optB88-vdW//rev-vdW-DF2 run on Al(CH₃)I on the θ-CuAl₂(101) surface terminated by Al and Cu (remark: the same calculation in rev-vdW-DF2 missed its lab check) finished: formation energy ΔEf with respect to solid aluminum and gaseous CH₄, HI and H₂ = -1.57 eV